r²SCAN gives YMn4Ga4Al4 (I4/mmm, No. 139) a number of electrons in occupied 4d states per Y atom of 2.3, an occupied Y 4d band centre relative to E_F of -2.49 eV, a number of electrons in occupied 3d states per Mn atom of 5.8, an occupied Mn 3d band centre relative to E_F of -2.39 eV, a number of electrons in occupied 4s states per Ga atom of 1.1 and an occupied Ga 4s band centre relative to E_F of -6.65 eV.
r²SCAN gives K3NiO2 (P4_2/mnm, No. 136) a magnetization M of 0.17 Bohr magnetons per atom.
r²SCAN+U gives Ba2LaMoO6 (C2/m) a magnitude of the La quadrupole coupling constant of 34.5 MHz, a La NQR frequency ν_NQR (highest line) of 6.91 MHz, a molybdenum electric field gradient (V_zz) of 5.74 ×10²¹ V/m², an asymmetry parameter η of the Mo EFG tensor of 0.15, a magnitude of the Mo quadrupole coupling constant of 3.05 MHz and a Mo NQR frequency ν_NQR (highest line) of 0.912 MHz.
r²SCAN predicts that MgRuPtSn (Pmmm, No. 47) has a saturation magnetization of 0.018 T and a spin polarization at E_F of 10 %.